With r2SCAN shifted to the HSE06 gap, we obtain for Na2RhNpSe4 (P2/m) a na(589 nm) of 2.09, a refractive index at 589 nm for light polarized along b of 2.77 and a refractive index along c* at a wavelength of 589 nm of 3.02.